First-principles data

Compound & Space group & Method & E$_{coh}$ (SOC) [eV per atom] \\
\hline
La$_2$WO$_6$ & P2$_1$2$_1$2$_1$ & DFT-r2SCAN & 6.86 \\
CaLa$_2$HfO$_6$ & R3 & DFT-r2SCAN & 6.94 \\
TaNbO4 & I41md & DFT-r2SCAN & 7.00 \\
NiPt$_2$B & Pnma & DFT-r2SCAN & 5.46 \\
Li$_3$Mg$_2$TaO$_6$ & C2/m & DFT-r2SCAN & 5.51 \\
Hf$_2$Fe$_2$CoRhAl$_2$ & P-4m2 & DFT-r2SCAN & 5.31 \\
C15H13Cl2N3O5Pt & P-1 & r2SCAN+rVV10 & 4.84 \\
Zn$_2$IrV & F$\bar{4}$3m, No. 216 & DFT-r2SCAN & 3.78 \\